Calculated properties

Q: What does r²SCAN give for Ti6Ga2Se (Fm-3m)?
A: The bulk modulus is 110 GPa.

Task: estimate the r²SCAN result for CoGe₂ (Cmce).
Answer: bulk modulus 145 GPa

Task: estimate the r²SCAN result for U₂AsN₂ (P3̄m1).
Answer: bulk modulus 133 GPa

Q: What does LDA give for AuInS₂ (P4₂/m) (remark: doubtful: it relaxed to a cell whose proportions differ from the given one's by over 8%)?
A: The bulk modulus is 20 GPa.

Task: estimate the MEAM (force field) result for MnNi₃ (P6₃/mmc).
Answer: bulk modulus 176 GPa

Q: What does GGA-PBEsol give for Al₃N₂As (I4̄m2)?
A: The bulk modulus is 135 GPa.

Q: What does MACE-MPA-0 (machine-learned potential) give for Mg₃Pd₃P₄ (P4̄3m)?
A: The bulk modulus is 87 GPa.

Task: estimate the GGA-PBEsol result for Mo₃Rh₄Ir (Cmm2).
Answer: bulk modulus 301 GPa

Q: What does PET-OMat-S (machine-learned potential) give for Y2CrTeO8 (Cmmm)?
A: The bulk modulus is 148 GPa.

Q: What does PET-OMat-S (machine-learned potential) give for La8Y2Sb2SeS3 (C2/m)?
A: The bulk modulus is 49 GPa.

Q: What does PET-OMat-S (machine-learned potential) give for Mn₄Co₃Pt (P4/mmm)?
A: The bulk modulus is 204 GPa.

Q: What does MACE-MPA-0+D3(BJ) (machine-learned potential) give for Li₂MgCdBi₂ (P4̄m2)?
A: The bulk modulus is 34 GPa.

Q: What does HSE give for Mg₃Ru₂In₂ (R3̄m)?
A: The bulk modulus is 93 GPa.

Task: estimate the r²SCAN result for Rb₂SiSb₂ (Ibam).
Answer: bulk modulus 17 GPa

Task: estimate the SevenNet-l3i5 (machine-learned potential) result for B5SbAs4 (R3m).
Answer: bulk modulus 115 GPa

Q: What does r²SCAN give for Ti₅Pb (Cmmm)?
A: The bulk modulus is 112 GPa.

Task: estimate the LDA result for Co2Ir4GaAl (P4/mmm).
Answer: bulk modulus 279 GPa

Q: What does MACE-MPA-0 (machine-learned potential) give for Cd₂GeSe₄ (P1)?
A: The bulk modulus is 22 GPa.

Task: estimate the PET-OMat-S (machine-learned potential) result for Pd3Ni3Ag2AuSn6 (R3).
Answer: bulk modulus 105 GPa

Q: What does MACE-MPA-0 (machine-learned potential) give for La₂PdCuSb₂O₂ (P4̄m2)?
A: The bulk modulus is 74 GPa.

Task: estimate the GGA-PBEsol result for SrCaNI (P6̄m2).
Answer: bulk modulus 51 GPa

Q: What does vdW-DF2 give for RbTlHg₂Sb₂ (P3̄m1) (in the CsTlHg₂Sb₂ lattice)?
A: The bulk modulus is 15 GPa.

Q: What does GGA-PBEsol give for Cr₄MgGa (P4/nmm) (remark: not the ground state; doubtful)?
A: The bulk modulus is 140 GPa.

Task: estimate the WC result for TlCuSe (P63/mmc) (remark: doubtful: differences from other cells or methods may come from unequal k-meshes, smearings or other settings).
Answer: bulk modulus 48 GPa

Task: estimate the GGA-PBEsol result for LaCdIn₅ (P4/mmm).
Answer: bulk modulus 53 GPa

Q: What does r²SCAN give for MoFe₂Ni₅ (I4/mmm) (remark: doubtful)?
A: The bulk modulus is 211 GPa.

Q: What does GGA-PBEsol give for Pb₃AsClBr₂ (P4/mmm) (remark: doubtful: differences from other cells or methods may come from unequal k-meshes, smearings or other settings)?
A: The bulk modulus is 40 GPa.

Q: What does PET-OMAD-S (machine-learned potential) give for LuBi₃Mo₄N₁₂ (C2)?
A: The bulk modulus is 79 GPa.

Task: estimate the HSE result for SrPbO₃ (Pm3̄m).
Answer: bulk modulus 134 GPa

Task: estimate the PET-OMat-S (machine-learned potential) result for Nb4Pb3 (I4/mmm).
Answer: bulk modulus 68 GPa

Task: estimate the MACE-MPA-0 (machine-learned potential) result for BeCdSi₂As₄ (I4̄).
Answer: bulk modulus 70 GPa

Q: What does PET-OMat-S (machine-learned potential) give for Mn₂Ti₂CSi₂ (I4/mmm) (in the Mn₂Zr₂CSi₂ lattice)?
A: The bulk modulus is 93 GPa.